Simulation summary

DFT-HSE06 predicts that Ti2CuAl3 (Cmmm) has an elastic-constant Debye temperature T$_{D}$ of 579.7 K. DFT-PBEsol predicts that TiTa$_{2}$C$_{2}$ (Immm) has an elastic-constant Debye temperature T$_{D}$ of 471.7 K. DFT-PBEsol predicts that RbBTiO$_{4}$ (F-43m) has an elastic-constant Debye temperature T$_{D}$ of 516.4 K. DFT-PBEsol gives θ-Al2O3 (C2/m) an elastic-constant Debye temperature T$_{D}$ of 839.0 K. Experiment gives Al2O3 (corundum, R-3c) a Debye temperature of 1030 K (from elastic constants, from room-temperature mean sound velocity). PET-OMAD-S (machine-learned potential) predicts that LaPd$_{2}$As$_{2}$ (Fmmm) has an elastic-constant Debye temperature T$_{D}$ of 241.5 K. Experiment gives LaPd2As2 (ThCr2Si2 type, collapsed tetragonal, I4/mmm) a Debye temperature of 261 K (calorimetric). DFT-PBEsol predicts that SrRhNi (Imma) has an elastic-constant Debye temperature T$_{D}$ of 308.5 K. DFT-PBEsol gives Zr$_{3}$MoRu$_{2}$Si$_{3}$ (Amm2) an elastic-constant Debye temperature T$_{D}$ of 502.2 K. DFT-PBEsol gives AgZrSe$_{2}$ (P-3m1) an elastic-constant Debye temperature T$_{D}$ of 236.3 K.